Task: estimate the PBEsol result for L12 Fe₃Pt.
Answer: net moment 2.0 μB per atom
Experiment gives it a saturation moment per atom of 2.2 μB (Cu3Au (L1_2) type, ordered, extrapolated to 0 K, magnetization).

Q: What does HSE06 give for BaSr2Te2S (C2/c)?
A: The bulk modulus is 36 GPa.

Task: estimate the PBEsol result for ordered Bi₂S₂.₅Se₀.₅ (C2/m).
Answer: volume 28 Å³ per atom

Task: estimate the BEEF-vdW result for Au₄Cu₂Zn₃ (C2/m).
Answer: density of states within about 0.2 eV of the Fermi level 0.276 states/eV per atom

Task: estimate the HSE06 result for a neutral P vacancy (9-fold site) in CrNiP (P-62m) (27-atom cell, from the pure elements) (remark: doubtful: it includes the strain energy of another functional's geometry).
Answer: defect formation energy 2.6 eV

Task: estimate the r²SCAN result for silicon replacing boron (next to 4 N) in B₅N₃P₂ (Imm2) (site fraction 1/35).
Answer: lattice constant a 2.848 Å, lattice constant b 14.46 Å, lattice constant c 3.946 Å, mean distance from the doped site to its 4 nearest neighbours 1.770 Å and change in volume per atom 1.279 %

Q: What does MACE-MPA-0 (machine-learned potential) give for Rh4MnNiSe12 (P-1)?
A: The bulk modulus is 79 GPa.

Q: What does rMS-RPBEl give for the (100) face of ZrAuAl₂ (Cmcm) (10.2-Å-thick slab)?
A: The work function is 4.2 eV.

Task: estimate the r²SCAN result for TaMoS₃Te (Pm).
Answer: density of states within about 0.4 eV of the Fermi level 0.322 states/eV per atom

Q: What does r²SCAN give for tin replacing gallium (site 1 of 3) in ordered In₀.₂₅Ga₀.₇₅As₀.₇₅Sb₀.₂₅ (R3m) (site fraction 1/12)?
A: The density of states within about 0.4 eV of the Fermi level is 0.144 states/eV per atom.

Task: estimate the PBEsol result for Pd₂CuAl₃ (P3̄m1) (remark: without LO-TO splitting).
Answer: top optical phonon 296 cm⁻¹

Q: What does PET-MAD-S 1.6 (machine-learned potential) give for ordered TiAuAl₁.₅Ga₀.₅ (Fmmm)?
A: The energy of formation is -0.5 eV per atom.

Task: estimate the PET-OMat-S (machine-learned potential) result for Ni₅Si₂ (Cccm).
Answer: bulk modulus 199 GPa

Q: What does r2SCAN+SOC give for arsenic replacing phosphorus (site 1 of 3) in W₂P₃ (C2/m) (site fraction 1/18) (remark: doubtful: it includes the strain energy of another functional's geometry)?
A: The substitution energy is 0.6 eV.

Q: What does MS1 give for tellurium replacing chlorine (site 1 of 3) in CsAlCl₄ (Pnma) (site fraction 1/32) (remark: doubtful: it includes the strain energy of another functional's geometry)?
A: The substitution energy is 3.3 eV.

Q: What does r²SCAN give for the (010) face of SrRh₂Bi₂ (P2₁/m) (7.1-Å-thick slab)?
A: The surface energy is 0.7 J/m².